Computed values

When Ag3BiRu2(SO4)6 in C2 is calculated with r2SCAN+U, the calculated band gap is 2.0 eV.

We ran r²SCAN on NiRe2O6 in P42/mnm and found that its density is 9.45 g/cm³, its energy above competing phases is 29 meV/atom, its cohesive energy is 5.66 eV/atom and its states at Fermi level is 0.25 per eV per atom.

We ran GGA-PBEsol on Ca2AgN in Cmcm and found that its calculated band gap is 0.0 eV.

When Zr10ON10 in No. 1 is calculated with r²SCAN, the volume is 12 Å³ per atom.

We ran r²SCAN on Ba4Ta6O19 in I23 and found that its bulk modulus is 91 GPa.

When the (100) surface plane of B19 NbPt is calculated with r²SCAN, the work function is 4.7 eV.

We ran r2SCAN+rVV10 on NaGe10MoTe8Se4 in No. 156 and found that its energy of formation is -0.2 eV per atom.

We ran GGA-PBEsol on LaCo2P4 in I4/mmm and found that its net moment is 0.0 μB per atom.